LDA gives Ag2ZrCl6 in R-3 (-2% biaxial strain in the (0001) plane) a calculated bandgap of 2.4 eV.

HSE06 predicts that CsRbHOCl in No. 1 (-0.75% (001) biaxial strain) has a calculated bandgap of 4.7 eV.

In experiments on In4Se3 (orthorhombic, Pnnm), the band gap is 0.64 eV (direct). r²SCAN+SOC gives In₄Se₃ in No. 166 a calculated bandgap of 0.0 eV.

HISS gives ScTi3N4 in Pm-3m a calculated bandgap of 0.0 eV.

AM05 predicts that Rb2PdSeS in C2/m has a calculated bandgap of 0.9 eV.

HSE06 predicts that Mg4SnSe2Te3 in R3m (+1% biaxial strain in the (0001) plane) has a calculated bandgap of 0.4 eV.

HSE06 predicts that BaPt2Sn2 in I4/mmm has a calculated bandgap of 0.0 eV.

LAK predicts that RhGaS in No. 31 (uniaxial [010] strain of -1%) has a calculated bandgap of 0.6 eV.